Computed values

orthorhombic Ag$_{2}$PO$_{4}$ (space group Fddd, orthorhombic), (001) face, 11.8 Å film by PBEsol => electronic density of states near the Fermi level (within about 0.2 eV) 0.473 states/eV per atom